DFT results

- bcc palladium: SevenNet-0 (machine-learned potential) E − E_fcc 34.64 meV/atom
- Pt (platinum) [Im-3m, #229]: PET-OMAD-S (machine-learned potential) E − E_fcc 111.4 meV/atom
- bcc calcium: PET-OMat-S (machine-learned potential) E − E_fcc 21.18 meV/atom
- bcc copper: revPBE (remark: doubtful: it includes the strain energy of another functional's geometry) E − E_fcc 47.22 meV/atom
- hcp nickel: rSCAN (remark: doubtful: it includes the strain energy of another functional's geometry) E − E_fcc 48.02 meV/atom
- Ce (cerium) [Fm-3m, #225], initial space group C2/m: PET-OMat-S (machine-learned potential) E − E_fcc 1.20 meV/atom
- Mo [P63/mmc]: MACE-MPA-0 (machine-learned potential) E − E_fcc 10.49 meV/atom
- 4H hexagonal silver, initial space group P63/mmc: MEAM (force field) E − E_fcc 2.32 meV/atom
- hcp gold, hcp (A3) input geometry: RPBE (remark: doubtful) E − E_fcc -1.14 meV/atom
- hcp Al [P63/mmc]: RPBE (remark: doubtful: it includes the strain energy of another functional's geometry) E − E_fcc 34.41 meV/atom
- Ir [Im-3m]: AM05 (remark: doubtful: it includes the strain energy of another functional's geometry) E − E_fcc 696.0 meV/atom